At the r2SCAN level, V$_{2}$Nb$_{2}$CN$_{3}$ (space group No. 38) shows a formation enthalpy of -1.02 eV per atom.
At the PET-OMat-S (machine-learned potential) level, PdNiSn$_{4}$ (space group No. 123) shows a formation enthalpy of -0.26 eV per atom.
According to BEEF-vdW, VNiSi (space group No. 74) has a formation enthalpy of -0.51 eV per atom.
According to PBEsol, HfSi (space group Cmcm) has a formation enthalpy of -0.90 eV per atom. In experiments on HfSi (Pnma), the formation enthalpy is -142 kJ/mol (298 K).
At the PET-MAD-S 1.6 (machine-learned potential) level, Cd$_{2}$GeSiAs$_{4}$ (space group No. 82) shows a formation enthalpy of -0.17 eV per atom.
At the WC level, Mo$_{3}$W$_{3}$Pt$_{2}$ (space group No. 155) shows a formation enthalpy of -0.06 eV per atom.
According to PBEsol, Ag8In (space group I4/mmm) has a formation enthalpy of -0.03 eV per atom.
At the HSE06 level, YPd$_{2}$ZnGa$_{2}$ (space group No. 164) (remark: doubtful: it includes the strain energy of another functional's geometry) shows a formation enthalpy of -0.80 eV per atom.
At the vdW-DF-cx level, SrLaRh2N2 (space group P-4m2) (remark: doubtful: it includes the strain energy of another functional's geometry) shows a formation enthalpy of -0.98 eV per atom.
According to PBEsol, Cs$_{2}$PbBrI$_{3}$ (space group No. 71) has a formation enthalpy of -1.39 eV per atom.
At the PBEsol level, Nb2Ru2CN (space group Pm) shows a formation enthalpy of -0.23 eV per atom.
According to PBEsol, HgZn$_{5}$Se$_{6}$ (space group No. 156) has a formation enthalpy of -0.57 eV per atom.